At the r²SCAN+rVV10 level, P42/nmc-phase Hf0.5Zr0.5O2 whose cation sites are 18.8% Eu and whose O sites are 4.69% vacant, the vacancies compensating the dopant (zero external stress, random alloy modelled by one Hf13Zr13Eu6O61 SQS) (remark: the tetragonal cell is distorted, and is tetragonal only on average; nearer to cubic than to tetragonal) shows a mean Bader charge of Eu of 2.22 e, a mean Bader charge of Hf of 2.73 e, a mean Bader charge of Zr of 2.69 e and a mean Bader charge of O of -1.37 e.